Calculated properties

MACE-MPA-0 (machine-learned potential) predicts that Ti5Rh4Al intermetallic (space group #123) has a frequency of the lowest Γ-point optical mode (negative values denote imaginary frequencies) of 57.53 cm-1.
r²SCAN gives ScIn2AlN4 (space group Cmmm) (at 6 GPa) a frequency of the lowest Γ-point optical mode (negative values denote imaginary frequencies) of 120.7 cm-1.
PET-OMat-S (machine-learned potential) gives CaCu4In intermetallic (space group #216) (uniaxial strain ∥ [001]: +1.5%) a frequency of the lowest Γ-point optical mode (negative values denote imaginary frequencies) of 95.78 cm-1.
HISS gives HgMg5S4Te2 (space group #146) a frequency of the lowest Γ-point optical mode (negative values denote imaginary frequencies) of 44.06 cm-1.
Measurements on Ga0.8Al0.2N (alloy, P63mc) find an electronic permittivity of 4.77 (film, in the basal plane, strained on GaN, infrared reflectance fit). GGA-PBEsol gives ordered Ga0.8Al0.2N (space group #82) a frequency of the lowest Γ-point optical mode (negative values denote imaginary frequencies) of 191.5 cm-1, a mean clamped-ion dielectric constant of 5.631, an average lattice thermal conductivity at 300 K of 108.7 W/(m K), a phonon thermal conductivity perpendicular to the c-axis at 300 K of 111.4 W/(m K), a κ_ph ∥ c at 300 K of 103.3 W/(m K) and a κ_l,avg (300 K, no isotope scattering) of 116.9 W/(m K).
MACE-MPA-0 (machine-learned potential) gives AgCu2AsO4 (space group Pmn21) a frequency of the lowest Γ-point optical mode (negative values denote imaginary frequencies) of 45.61 cm-1.
PET-OMat-S (machine-learned potential) predicts that Ag2Rh5 intermetallic (space group #139) (uniaxial strain ∥ [001]: +2%) has a frequency of the lowest Γ-point optical mode (negative values denote imaginary frequencies) of 59.20 cm-1.
GGA-PBEsol predicts that Pd3Bi intermetallic (space group #59) (same cell size and shape as Pd3Sn) has a frequency of the lowest Γ-point optical mode (negative values denote imaginary frequencies) of 72.66 cm-1.